Simulation summary

An O atom (neighbours Ga at 1.81 Å (which has 3 O), Zn at 2.01 Å (5 O), Zn at 2.03 Å (4 O), Zn at 2.42 Å (5 O); 2.6 Å from the defect) at an O vacancy (charge +1; the missing O was bonded to 2 In and 1 Ga; nearest metals Ga at 1.6 Å, In at 2.0 Å, Zn at 3.2 Å, Zn at 3.3 Å and In at 3.3 Å) in amorphous InGaZnO_x (In/Ga/Zn molar ratio 5/1/6) was studied in r2SCAN meta-GGA (remark: not checked against measurements; a learned potential made the glass; this form is never the stable one in HSE06), where its isotropic hyperfine interaction constant of the ¹⁷O nucleus equals -20.0 MHz, its oxygen-17 principal hyperfine parameter A of smallest magnitude equals -8.2 MHz, its intermediate-magnitude ¹⁷O A-tensor principal component equals -8.7 MHz and its largest-magnitude ¹⁷O A-tensor principal component equals -43.2 MHz. Within optB88-vdW//r2SCAN+rVV10, tricarbonyl(trimethylenemethane)ruthenium adsorbed on a full inhibitor layer of bis(dimethylamino)dimethylsilane (bound by SiMe2(NMe2)2 + H* → SiC4H12N* + C2H7N; 2.0 per nm²) on β-Si$_3$N$_4$(0001) with 6.0 OH/nm² and 6.0 NH/nm² (1.50 nm² periodic slab model) (remark: not checked against measurements; the slab has a lower form) is found to have an adsorption energy for molecular (undissociated) adsorption, negative if favourable of -0.57 eV. Within PBEsol ΔSCF on r2SCAN+rVV10 geometries, a surface W atom (bonded to H and 10 W; level with the adsorbate-free surface's top heavy atom; one of 3 alike) beside adsorbed atomic H on bare W(110) (coverage 0.88 per nm²) (remark: its lab check passed, but had no case like this) is found to have a W 4f7/2 core-level binding energy relative to E$_F$ (calibrated against one experimental peak) of 31.24 eV and a W 4f7/2 chemical shift referenced to the substrate's own W 4f7/2 line of -0.15 eV. Within ωB97M-V/C-PCM//B3LYP-D4, the breaking of the Si-Sn bond in a cluster model of SiGeSn, SiH$_2$(OH)-SnH$_3$, on reaction with OH⁻ in the aqueous phase (3 additional explicit H₂O, etchant at 1 mol L⁻¹, associative reaction path) (remark: this method missed its lab check) is found to have a ΔG$_{RC}$ relative to isolated reactants (T = 25 °C) of -19.0 kJ mol⁻¹, a Gibbs energy of activation for TS1 measured from the separated reactants (Si-O formation and H transfer, 25 °C) of 30.0 kJ mol⁻¹, a relative Gibbs energy of intermediate 1 (adduct, 25 °C, separated reactants = 0) of -0.1 kJ mol⁻¹, a Gibbs free energy of TS2 (Si–Sn bond cleavage) relative to the separated reactants at 25 °C of 10.7 kJ mol⁻¹, a ΔG(separated reactants → Int2) at 25 °C, with the bond cleaved and a new substituent on the central atom of -78.1 kJ mol⁻¹ and a free energy of the H-transfer transition state TS3 relative to the isolated reactants at 25 °C of -37.9 kJ mol⁻¹. Within ωB97M(2)//PBE0-D3(BJ), the gas-phase reaction SiH3(NsBu2) + HF → SiH2F(NsBu2) + H2 (remark: not checked against measurements; the barrier from the reactants' complex may be much higher) is found to have an enthalpy of activation at 298 K (one step, relative to separated reactants) of 112.1 kJ mol⁻¹. the 180° wall between polar domains on the (21-30) plane of wurtzite Al$_{0.500}$Sc$_{0.500}$N (an IDB* broken by a kink at every 2.5 cells, which steps forward by shifting these kinks along, for one random draw of 216 sites with no configurational averaging) was studied in r2SCAN+rVV10, where its a-axis length of the single-domain crystal equals 3.376 Å and its c$_{single}$-domain equals 4.856 Å. MoCl5 adsorbed on a full inhibitor layer of HCOOH (bound by HCOOH → CHO2* + ½ H2; 7.2 per nm²) on bare molybdenum(110) (1.54 nm² periodic slab model) was studied in r2SCAN+rVV10 (remark: not checked against measurements; the adsorbed precursor is ionized, so this holds only at about one per cell), where its adsorption energy for molecular (undissociated) adsorption, negative if favourable equals -1.79 eV. Within HSE06 (partly with r2SCAN force constants) + T-matrix and Boltzmann transport, the point defect Cl$_\text{P}$ in c-BP (N$_{defect}$ = 1e20 cm^-3, charge state +2, free-carrier scattering omitted) (remark: the same calculation in r2SCAN missed its lab check on dopants that give free carriers; from a small supercell, whose images affect the defect strongly) is found to have an average rate of phonon scattering by defects at 1.5 THz from bond-stiffness changes alone of 0.32 ns⁻¹, an average rate of phonon scattering by defects at 2 THz from bond-stiffness changes alone of 1.2 ns⁻¹, an average rate of phonon scattering by defects at 3 THz from bond-stiffness changes alone of 10 ns⁻¹, an average rate of phonon scattering by defects at 4 THz from bond-stiffness changes alone of 190 ns⁻¹, an average rate of phonon scattering by defects at 6 THz from bond-stiffness changes alone of 45 ns⁻¹ and an average rate of phonon scattering by defects at 8 THz from bond-stiffness changes alone of 80 ns⁻¹. An ordered monolayer of the thiol C2H6S (R-SH → RS* + ½ H2, R = ethyl) on (0001) face of bare ruthenium (3.97 × 10¹⁴ molecules/cm², 1 per cell) was studied in optB88-vdW on rev-vdW-DF2 geometries (remark: not checked against measurements), where its grafting energy per molecule from the vapour onto the ungrafted surface (favourable when negative) equals -2.21 eV. Within r2SCAN+rVV10, wurtzite AlN with Zn on 8.33% of the cation sites and Zr on 8.33% of the cation sites ((0001) film at -1% biaxial strain, one quasi-random Al40Zn4Zr4N48 cell, single domain) is found to have a clamped-ion term e33^(0) of -0.59 C m⁻², an internal-strain contribution to the piezoelectric constant e33 of 2.15 C m⁻² and an elastic constant C33 without internal-strain relaxation of 457 GPa. nitrogen substituting for oxygen in amorphous indium gallium oxide with In:Ga = 1:1 (at an O site originally bonded to Ga at 1.82 Å, In at 2.03 Å, Ga at 2.11 Å) was studied in HISS (remark: a learned potential made the glass; not checked against measurements, and a related check on crystals missed; one site in one model; includes a lasting rearrangement of the glass), where its energy change on filling the oxygen vacancy from ½N$_2$ (charge 0 before and -1 after, Fermi level at the conduction band edge, negative if favourable) equals 0.22 eV and its energy change on filling the oxygen vacancy from ½N$_2$ (charge +2 before and -1 after, Fermi level at the conduction band edge, negative if favourable) equals -2.25 eV. Within r2SCAN-D4//ωB97X-D3(BJ), the gas-phase DI process e⁻ + SnCl$_2$(NH$_2$)$_2$ → 2e⁻ + SnCl$_2$(NH$_2$)⁺ + NH$_2$ (remark: not checked against measurements) is found to have a thermodynamic energy threshold E$_{thr}$ at 0 K of 10.90 eV. Within r2SCAN with semicore states, an O atom (bonded to 1 Ga and 2 Zn at 1.81 to 1.92 Å) (the higher in coupling of 2 such) in amorphous InGaZnO4 of low density (4.75 g/cm³) (defect-free, quenched sample 4) (remark: such values missed their lab check; a learned potential made the glass) is found to have a ¹⁷O C_Q of 4.84 MHz. Within PBEsol on HSE06 geometries, the point defect Ta$_\text{Si}$ in diamond cubic Si in Fd-3m (charge 0, spin 1/2, about D2d symmetry, nucleus: Si with 4 Si at 2.35 to 2.36 Å, 3.88 Å from the atom with the most spin, mean of 4 alike) (remark: the isotropic part lacks core polarization) is found to have a ²⁹Si isotropic hf coupling (A$_{xx}$ + A$_{yy}$ + A$_{zz}$)/3 of -0.49 MHz and a ²⁹Si dipolar hyperfine coupling T (A∥ = a$_{iso}$ + 2T) of 0.21 MHz. Within transition-state theory on r2SCAN+rVV10, methylsilane adsorbed on amorphous SiO$_2$ with 4.1 OH per 100 Å² of surface (1.45 nm² periodic slab model) (remark: not checked against measurements; one patch of a glass that a learned potential made; the slab has a lower form) is found to have an activation energy of non-dissociative desorption at 250 °C (Arrhenius) of 0.37 eV, a log10(ν$_{des}$ / s⁻¹) for desorption of the intact molecule at 250 °C of 15.0, a log10 of the first-order rate constant for molecular desorption in s⁻¹ at 150 °C of 10.5, a log10 of the first-order rate constant for molecular desorption in s⁻¹ at 250 °C of 11.4, a log10 of the first-order rate constant for molecular desorption in s⁻¹ at 350 °C of 11.9 and a log10 of the first-order rate constant for molecular desorption in s⁻¹ at 450 °C of 12.3. Interstitial Si in CaSi in Cmcm was studied in r2SCAN meta-GGA (remark: not checked against measurements; a lower path may exist; uses lower magnetic states in which it wasn't relaxed), where its migration volume along c equals -5.1 Å^3, its harmonic TST attempt frequency (Vineyard) for hops along c equals 4.0 THz and its unstable-mode frequency (magnitude) at the saddle point for diffusion along [001] equals 2.6 THz.